Computed values

Compound  Case  Functional  Remark  Result
SiH3SiH* → SiH3* + SiH* on Si-terminated tetragonal WSi2(112)  -  rev-vdW-DF2  -  Si–Si distance at the transition state (breaking bond) 2.60 Å; ν_imag of the transition state (magnitude, slab frozen) 135 cm-1; Q_ads^TS (Bader, net) -0.06 e; ΔZPE‡ (forward) -0.05 eV
surface reaction Si3H8(ad) → SiH3SiH2(ad) + SiH3(ad) on Si-terminated MoSi2(10-11) (hexagonal phase)  -  rev-vdW-DF2  a lower path, on which other bonds change too, may exist; further bonds break past the saddle  Si–Si distance at the transition state (breaking bond) 2.60 Å; ν_imag of the transition state (magnitude, slab frozen) 116 cm-1; Q_ads^TS (Bader, net) -0.11 e; ΔZPE‡ (forward) -0.06 eV
reaction SiH3SiH* → SiH3* + SiH* on Ru/Si-terminated CsCl-type RuSi(110)  -  rev-vdW-DF2  -  Si–Si distance at the transition state (breaking bond) 4.07 Å; ν_imag of the transition state (magnitude, slab frozen) 58 cm-1; Q_ads^TS (Bader, net) 0.31 e; ΔZPE‡ (forward) -0.03 eV
SiH3SiHSiH3* → SiH3SiH* + SiH3* on the Si-terminated C49-TiSi2(021) surface (a < c < b)  -  rev-vdW-DF2  the saddle has no imaginary mode on a rigid slab  Si–Si distance at the transition state (breaking bond) 2.67 Å; Q_ads^TS (Bader, net) -0.52 e; ΔZPE‡ (forward) -0.04 eV
formation of SiH3SiH2* and SiH3* from Si3H8* on the Si-terminated (111) face of CoSi2 precoated with silicon at 16.1 at./nm²  1.12 nm² cell  rev-vdW-DF2  -  Si–Si distance at the transition state (breaking bond) 2.59 Å; ν_imag of the transition state (magnitude, slab frozen) 290 cm-1; Q_ads^TS (Bader, net) -0.07 e; ΔZPE‡ (forward) -0.04 eV
SiH3SiH2* fragmentation step giving SiH3* + SiH2* on an Mo(110) slab  -  rev-vdW-DF2  the saddle is mainly another motion than the bond's breaking; further bonds break past the saddle  Si–Si distance at the transition state (breaking bond) 2.33 Å; ν_imag of the transition state (magnitude, slab frozen) 130 cm-1; Q_ads^TS (Bader, net) -0.44 e; ΔZPE‡ (forward) -0.03 eV
Si2H6* → 2 SiH3* on Co/Si-terminated CoSi(100)  -  rev-vdW-DF2  it probably has a faster way to split  Si–Si distance at the transition state (breaking bond) 3.40 Å; ν_imag of the transition state (magnitude, slab frozen) 170 cm-1; Q_ads^TS (Bader, net) 0.17 e; ΔZPE‡ (forward) 0.00 eV